First-principles data

BC₃Y₃ (Cmcm, No. 63)
functional: r²SCAN
nearest neighbours (B–C): 1.45 Å
nearest neighbours (Y–C): 2.35 Å

ordered Mg₀.₅Zn₀.₅Ga₂ (Pmmm, No. 47)
functional: r²SCAN
nearest neighbours (Zn–Ga): 2.71 Å
nearest neighbours (Ga–Ga): 2.73 Å
nearest neighbours (Mg–Ga): 2.94 Å

Ge₂Hf₆Ni (P-62m, No. 189)
functional: r²SCAN
nearest neighbours (Hf–Ni): 2.57 Å
nearest neighbours (Hf–Ge): 2.86 Å

Au₆Ca₂In (P-3m1, No. 164)
functional: r²SCAN
nearest neighbours (Au–In): 2.73 Å
nearest neighbours (Ca–Au): 3.21 Å

Ge₄Ni₄Sc₂Zr (Immm, No. 71)
functional: r²SCAN
nearest neighbours (Ni–Ge): 2.39 Å
nearest neighbours (Zr–Ge): 2.77 Å
nearest neighbours (Sc–Ge): 2.78 Å

BNi₃Zn (Pmma, No. 51)
functional: r²SCAN
nearest neighbours (Ni–B): 2.11 Å
nearest neighbours (Zn–Zn): 2.49 Å

Ag₂BBaS₄ (I-42m, No. 121)
functional: r²SCAN
nearest neighbours (B–S): 1.93 Å
nearest neighbours (Ag–S): 2.57 Å
nearest neighbours (Ba–S): 3.19 Å

cubic antiperovskite Ba₃NSn
functional: r2SCAN+rVV10
nearest neighbours (Ba–N): 2.75 Å
nearest neighbours (Ba–Sn): 3.89 Å

As₃La₄S (Cmmm, No. 65)
functional: r2SCAN+rVV10
nearest neighbours (La–As): 3.05 Å
nearest neighbours (La–S): 3.05 Å

Sr2Mg15In2 (R-3m)
functional: r²SCAN
nearest neighbours (Mg–Mg): 3.01 Å
nearest neighbours (In–In): 3.03 Å
nearest neighbours (Sr–In): 3.59 Å

Al₃MgPd₃ (R-3m, No. 166)
functional: r²SCAN
nearest neighbours (Pd–Al): 2.58 Å
nearest neighbours (Mg–Pd): 2.65 Å

LaScIr2Ga2 (P-3m1)
functional: r²SCAN
nearest neighbours (Ir–Ga): 2.52 Å
nearest neighbours (Sc–Ga): 2.87 Å
nearest neighbours (La–Ir): 3.30 Å

Sc5RuIr4 (P4/mmm)
functional: r²SCAN
nearest neighbours (Sc–Ru): 2.75 Å
nearest neighbours (Sc–Ir): 2.77 Å

Ba₂CeFe₂O₆ (R-3m, No. 166)
functional: r2SCAN+U
nearest neighbours (Fe–O): 1.86 Å
nearest neighbours (Ce–O): 2.25 Å
nearest neighbours (Ba–O): 2.73 Å

Ge5Te6 (C2/m)
functional: r2SCAN+rVV10
nearest neighbours (Ge–Te): 2.81 Å

CuRhY₂ (P4/mmm, No. 123)
functional: r²SCAN
nearest neighbours (Y–Cu): 2.98 Å
nearest neighbours (Y–Rh): 2.98 Å

As₂Pd₄SnSr (P4/mmm, No. 123)
functional: r²SCAN
nearest neighbours (Pd–As): 2.53 Å
nearest neighbours (Pd–Sn): 2.68 Å
nearest neighbours (Sr–Pd): 3.34 Å

titanium tetrafluoride (TiF₄) (P2₁/c, No. 14)
functional: r2SCAN+rVV10
nearest neighbours (Ti–F): 1.74 Å

Pd₂Pt₉Ru (P4/mmm, No. 123)
functional: r²SCAN
nearest neighbours (Pt–Pt): 2.75 Å
nearest neighbours (Ru–Pt): 2.75 Å
nearest neighbours (Pd–Pt): 2.77 Å

CaAg3Ni4O12 (Im-3)
functional: r2SCAN+U
nearest neighbours (Ni–O): 1.94 Å
nearest neighbours (Ag–O): 2.00 Å
nearest neighbours (Ca–O): 2.57 Å

CrNi₃Rh₁₂ (P4/mmm, No. 123)
functional: r²SCAN
nearest neighbours (Ni–Rh): 2.64 Å
nearest neighbours (Rh–Rh): 2.65 Å
nearest neighbours (Cr–Rh): 2.66 Å

CsSe₃Ta (P6₃mc, No. 186)
functional: r2SCAN+rVV10
nearest neighbours (Ta–Se): 2.45 Å
nearest neighbours (Cs–Se): 3.77 Å

BaIrSb₂ (Cmcm, No. 63)
functional: r2SCAN+rVV10
nearest neighbours (Ir–Sb): 2.60 Å
nearest neighbours (Ba–Sb): 3.58 Å

CaNiO₄Rh (C2/c, No. 15)
functional: r2SCAN+U
nearest neighbours (Rh–O): 1.98 Å
nearest neighbours (Ni–O): 2.03 Å
nearest neighbours (Ca–O): 2.23 Å